compound & symmetry & case & functional & remark & computed E$_{g}$ [eV] \\
\hline
Ta$_{2}$Ba$_{2}$O$_{7}$(110) slab & C2/m & 12.4 Å thin film & DFT-HSE06 & - & 5.40 \\
Zr2Pt2AlBi & I-42d & (110) surface, 6.7 Å film & DFT-HSE06 & - & 0.00 \\
CuSbS & Pnma & - & DFT-r2SCAN & doubtful: the gap is so narrow that the bands may be crossed or inverted & 0.04 \\
TiHf$_{2}$Se$_{6}$ & P-31m & freestanding sheet, number of layers: 1 & optB86b-vdW & - & 0.15 \\
Co$_{3}$Mn(0001) slab & R-3m & 3.9 Å thin film & DFT-HSE06 & - & 0.00 \\
MgPbSSe & P-6m2 & (11-20) surface, 8.0 Å film & SCAN & - & 1.93 \\
Sn$_{6}$Mg$_{5}$Ca & - & film, in (010) orientation,, ~14 Å slab cut parallel to the {110} planes of the tetragonal parent structure & DFT-HSE06 & - & 0.00 \\
Nb$_{4}$O$_{5}$(001) slab & P4$_{2}$/nmc & 9.6 Å thin film & DFT-r2SCAN & - & 0.00 \\